We ran r²SCAN+rVV10 on interstitial Mn in Hg2Cd2ZnTe5 (I-4m2) (remark: with one Hg atom pushed out of its site) and found that its volume change on inserting one Mn atom is 17.2 Å3.
We ran r2SCAN on the Mn interstitial in Y2(CN2)3 (yttrium carbodiimide) (C2/m, monoclinic) and found that its volume change on inserting one Mn atom is 5.4 Å3 and its net cell magnetic moment change ΔM for one added Mn atom is 3.69 μ_B.
When the Mn interstitial in MgMo2O7 (magnesium dimolybdate) (P21/c, monoclinic) is calculated with r2SCAN, the volume change on inserting one Mn atom is -8.8 Å3 and the net cell magnetic moment change ΔM for one added Mn atom is 3.17 μ_B.